Computed values

| crystal | space group | case | functional | remark | result |
|---|---|---|---|---|---|
| corundum (Al<sub>2</sub>O<sub>3</sub>) | - | Hf-for-Al substitution neighboring a Mg-for-Al substitution, charge -1, spin 1/2, about C3 symmetry, nucleus: Al with 6 O at 1.85 to 1.98 Å, 5.07 Å from the atom with the most spin, mean of 3 alike | DD-PBE0 on HSE06 geometries | the isotropic part lacks core polarization | isotropic ²⁷Al hyperfine coupling a 2.85 MHz; axial ²⁷Al hyperfine coupling b (A∥ = a + 2b) 0.28 MHz |
| fluorine adatom on tungsten (100) | - | - | r2SCAN+rVV10 | the slab's magnetism may be an artefact | distance to the nearest W atom (at its lowest site) 2.13 Å; height above the clean surface's outermost atom (at its lowest site) 1.69 Å; Bader charge (at its lowest site) -0.74 e; magnitude of its Hirshfeld spin moment (at its lowest site) 0.00 μB |
| Al–acac bond scission in Al(acac)(CH<sub>3</sub>)<sub>2</sub>* yielding Al(CH<sub>3</sub>)<sub>2</sub>* + acac* on Mo(111) | - | acac: acetylacetonate | rev-vdW-DF2 | this method missed its lab check | activation barrier from the adsorbed reactant 0.55 eV; energy of the transition state relative to the gas-phase reactant -2.87 eV |
| orthorhombic Sb<sub>2</sub>Se<sub>3</sub> | - | Ni interstitial | hybrid DFT (HSE06) | - | distance from the Ni atom to its nearest neighbour, Se (charge +3) 2.39 Å; distance from the Ni atom to its nearest neighbour, Se (charge +1) 2.39 Å; distance from the Ni atom to its nearest neighbour, Se (charge 0) 2.30 Å |
| amorphous ternary oxide containing gallium and zinc in a mole ratio of 2 to 1 | - | Ga atom (bonded to 4 O at 1.83 to 1.87 Å) (the highest in coupling of 3 such), quenched structure 4, no defects | HSE06 on r2SCAN geometries | such values missed their lab check; a learned potential made the glass | quadrupole coupling C_Q of ⁷¹Ga 15.1 MHz |
| Ge | Fd-3m | ordered substitutional alloy with Be occupying 1/16 of the Ge sites, electrically neutral F-43m cell of Ge<sub>15</sub>Be, shear loading along [11-2] on (111), fully relaxed apart from the imposed shear | DFT (r2SCAN) | - | distance between the Ge-Be neighbours that the load stretches most (at 17.5% shear strain) 2.303 Å; distance between the Ge-Be neighbours that the load stretches most (at 21% shear strain) 2.321 Å; distance between the Ge-Be neighbours that the load stretches most (at 24.5% shear strain) 2.342 Å; distance between the Ge-Be neighbours that the load stretches most (at 28% shear strain) 2.366 Å; distance between the Ge-Be neighbours that the load stretches most (at 31.5% shear strain) 2.387 Å; distance between the Ge-Be neighbours that the load stretches most (at 35% shear strain) 2.409 Å |
| a-InGaZnO (In:Ga:Zn = 2:1:3) | - | Zn atom (bonded to 4 O; 3.07 Å from the defect) at interstitial H (charge +1; as a hydroxyl; nearest metals Zn at 2.3 Å, Ga at 2.5 Å, Ga at 2.6 Å, In at 2.6 Å and In at 2.9 Å) | LAK on r2SCAN geometries | such values missed their lab check; a learned potential made the glass | quadrupole coupling C_Q of ⁶⁷Zn 14.7 MHz |
| clean m-HfO<sub>2</sub>(001) | - | Hf atom (bonded to 4 Cl, and to 2 O of the surface) of intact adsorbed HfCl4, surface coverage 0.95 nm⁻² | r2SCAN on r2SCAN+rVV10 geometries | the surface is metastable, as it has a lower form; partly dissociated, with a bond stretched by over 18%; a bond of the surface opens | Bader charge of Hf (ground state) 2.47 e; Bader charge of Hf (with the core hole, counting its charge) 2.52 e; adsorbate's gain of Bader electrons with the core hole (which overstates the charge transfer) 0.42 |
| a-InGaZnO (In:Ga:Zn = 1:1:2) | - | nearest metal to an H on metal at an O vacancy holding one H (charge -1; with two electrons trapped on metals) | LAK ΔSCF on r2SCAN geometries | not checked against measurements; a learned potential made the glass; some sites may ionize in a larger cell; some sites include a lasting rearrangement of the glass; most sites are probably less stable than at charge +1 | scatter (1σ) of the core-level Zn 2p binding-energy shift (over 18 sites where that is Zn) 0.34 eV |
| surface reaction O<sub>2</sub>(ad) → 2 O(ad) on Rh(211) with coadsorbed cyclopentadienyl at 1.7 nm⁻² | - | slab area 1.78 × 10⁻¹⁴ cm² per cell | optB88-vdW//rev-vdW-DF2 | the same calculation in rev-vdW-DF2 missed its lab check on clean surfaces' barriers; the search may have missed a lower arrangement of the layer; the clean surface's value is doubtful; the clean surface's cell may differ in width | energy of the transition state less that on the clean surface, both relative to the gas -0.21 eV |
| m-HfO<sub>2</sub> (111) slab in vacuum (P21/c, 6 cation layers) | - | without passivation, 1 Al at Hf sites and 1 H interstitials per 49 Å² cell, dopants in the outermost cation layer | r2SCAN+rVV10 | not checked against measurements | solution energy (taking up corundum and H2O and giving off monoclinic HfO2) -0.083 eV per Al; change on doping in the vacuum-level step (face near the dopants minus far face) -0.53 eV |
| Ru(0001) with one hcp-bound O atom per four top-layer Ru atoms (2×2 periodicity) | - | F atom (bonded to C) of intact adsorbed CH2F2, surface coverage 0.99 nm⁻² | RPBE ΔSCF on r2SCAN+rVV10 geometries | its lab check passed, but had no case like this | core-level F 1s binding energy (from the Fermi level, calibrated to one measured line) 687.56 eV |